Calculated properties

compound	symmetry	system	theory	E_surf [J m-2]
tetragonal ZnLiRbO2	I-4m2, #119	(100) surface, 7.0 Å slab	PBEsol	0.7